LaZn₂PN₄ in I4̄2m by r2SCAN+rVV10 => density 6.26 g/cm³, energy above competing phases -67 meV/atom, cohesive energy 4.73 eV/atom
rutile-type zinc difluoride by r2SCAN0 => calculated least direct gap 7.46 eV, density 5.04 g/cm³, energy above competing phases -2715 meV/atom [experimental value: band gap = 7.0 eV, density = 5 g/cm³ (298 K)]
hexagonal Bi₂Ge₂Te₅ by HSE06 hybrid DFT => calculated least direct gap 0.91 eV
copper zinc gallium sulfide (CuZn₂GaS₄) in I4̄2m by r2SCAN's bands fitted to HSE06's (with spin-orbit coupling) => band gap of the bands used, in HSE06 with spin-orbit coupling 2.69 eV
cerium iron boride (Ce₄Fe₃B₆) in R3̄m by r2SCAN+DMFT at 600 K with a fixed double counting and no 4f levels on trivalent Ce, paramagnetic, from the conductivity under 0.5 eV => plasma energy of the conductivity under 0.5 eV by DMFT 3.07 eV
hafnium molybdenum nitride (HfMoN₂) in Pnma by HSE06 hybrid DFT => density 11.72 g/cm³, energy above competing phases -1 meV/atom
Ti₃GeN₂ in P6₃/mmc by GGA-PBEsol => phonon-limited resistivity at 300 K along the best direction 34.30 μΩ cm, ratio of the highest to the lowest resistivity by direction 1.19, phonon-limited resistivity at 77 K by Ziman's formula 2.73 μΩ cm, rise of the phonon-limited resistivity with temperature at 300 K 0.446 % per K, Drude lifetime of the electrons at 300 K 10.3 fs, plasma energy in PBEsol 3.62 eV
strontium gallium oxide (Sr₂Ga₂O₅) in Pbca by r2SCANh => net magnetic moment 0.00 μB per atom
phosphoryl bromide (POBr₃) in Pnma, (111) surface plane by r2SCAN+rVV10 => surface energy 0.12 J/m²
Ba3In2O5Cl2 in I4/mmm by BSE on r2SCAN => linear dichroism of the O K edge 1.47 Mb, depth of the O K edge's first peak under the conduction band by the Bethe-Salpeter equation -2.1 eV
palladium indium arsenide (Pd₇InAs₂) in I4/mmm by r2SCAN meta-GGA => density 10.22 g/cm³, energy above competing phases 25 meV/atom, cohesive energy 4.14 eV/atom, states at Fermi level 0.38 per eV per atom
TbCrTeO₆ in P3̄1c by r2SCAN+U => shear modulus 80 GPa, Young's modulus 207 GPa
dithallium tritelluride (Tl₂Te₃) in C2/c by r2SCAN meta-GGA => net magnetic moment 0.00 μB per atom
Mn-Fe-Al compound Mn₄Fe₃Al in Immm by r2SCAN meta-GGA => shear modulus 70 GPa, Young's modulus 173 GPa
bismuth indium telluride (BiIn₂Te₃) in Immm by r2SCAN+rVV10, from the Fermi surface => mean plasma frequency 4.30 eV
Ba-Zn compound Ba₂Zn in I4/mmm by phonons alone in r2SCAN, at 300 K (remark: relaxed again to a volume 9% larger than its try's) => mean free path of electrons at 300 K in r2SCAN, with any correction for spin-orbit coupling 4.5 nm, phonon-limited resistivity at 300 K in r2SCAN, with any correction for spin-orbit coupling 45.17 μΩ cm
Sr2Pd3As3 in Immm by anisotropic Eliashberg theory in r2SCAN => superconducting temperature by anisotropic Eliashberg theory in r2SCAN, with any correction for spin-orbit coupling 0.5 K
SrGe₄O₉ in P321 by r2SCAN with the gap of HSE06, with independent particles => highest principal long-wave refractive index 1.76, energy of the single oscillator that stands for its dispersion 11.4 eV
As2SO6 in P21212 by HSE06 hybrid DFT => calculated band gap 5.81 eV
tantalum heminitride (Ta₂N) in P3̄1m by the Boltzmann equation for a metal (on r2SCAN's electron-phonon coupling, with PBEsol's spin-orbit correction) => mean free path of electrons at 300 K in r2SCAN, with any correction for spin-orbit coupling 5.4 nm, phonon-limited resistivity at 300 K in r2SCAN, with any correction for spin-orbit coupling 32.83 μΩ cm, resistivity at 300 K of a square wire 8 nm wide in r2SCAN, with any correction for spin-orbit coupling 29.3 μΩ cm, Drude lifetime of the electrons at 300 K in r2SCAN, with any correction for spin-orbit coupling 9.9 fs, ratio of the highest to the lowest resistivity by direction in r2SCAN, with any correction for spin-orbit coupling 2.26, phonon-limited resistivity at 300 K along the best direction in r2SCAN, with any correction for spin-orbit coupling 20.62 μΩ cm
Fe-Ga compound Fe₈Ga in I4/mmm by OFR2 => net magnetic moment 1.98 μB per atom
calcium gold silicide (CaAu₆Si₂) in P4/mmm by r2SCAN meta-GGA => formation energy -0.32 eV per atom
Ba₂Cu(AsO₄)₂ in C2/m by r2SCAN meta-GGA => volume 17.3 Å³ per atom
indium oxide hydroxide (InO(OH)) in Pmn2₁, (110) surface plane by r2SCAN+rVV10 => ionization potential 6.79 eV